DFT results

* Pca21-phase ZrO<sub>2</sub> doped with 6.25% Y and 3.12% Ge (cation-site basis) and containing 1.56% compensating O vacancies (O-site basis), fully relaxed, single Zr<sub>29</sub>Y<sub>2</sub>GeO<sub>63</sub> SQS: DFT-LDA (remark: not checked against measurements) a-axis length 5.204 Å, b-axis lattice constant 5.034 Å, c-axis lattice parameter 5.055 Å
* near-interface V_Si in the Si(001)/SiO<sub>2</sub> system, interface model 3, 3.3 Å on the Si side of interface 2, site bonded to 4 Si atoms: HSE (remark: one site in one model; the defect moves or rebonds away from this site) integrated spin density in charge state +2 0.00 μ_B, shortest Si–Si internuclear distance across the vacancy with defect charge q = +2 2.34 Å